According to PBEsol ΔSCF on r²SCAN+rVV10 geometries, a surface In atom (bonded to 5 O, and to Cl of the adsorbate; 0.8 Å below the adsorbate-free surface's top heavy atom) beside reacted HfCl4 (split into Cl3Hf (on In and O) and Cl (on In)) on bare (111) slab of bixbyite-phase In₂O₃ (0.56 nm⁻² coverage) (remark: its lab check passed, but had no case like this; other products may be lower) has an In 3d5/2 binding energy shift relative to the substrate peak of -0.05 eV.